First-principles data

formula  space group  theory  result
NaFeAs2O7  P2_1  r2SCAN+U  maximum on-site magnetic moment 4.06 Bohr magnetons; saturation magnetization 0.00 T; ferromagnetic stabilization energy relative to the lowest competing magnetic order -17 meV per magnetic atom
AcGeN  P2_1/c  r2SCAN+rVV10  E_f -0.92 eV per atom
La5Lu3Hf8O28  Pm  r2SCANh  volume 13.3 Å3/atom
Fe3ZrF13  R-3m  DFT (r2SCAN)  maximum on-site magnetic moment 4.00 Bohr magnetons; saturation magnetization 0.00 T; ferromagnetic stabilization energy relative to the lowest competing magnetic order -130 meV per magnetic atom
KBi2CuS4  Cmcm  r2SCAN+rVV10  E_f -0.66 eV per atom
La2ZnSi3  P6/mmm  DFT (PBE)  volume 21.9 Å3/atom
V8O9  P-1  r2SCAN+U  calculated band gap 0.24 eV
TiRhSi  P-62m  DFT (r2SCAN)  volume 14.3 Å3/atom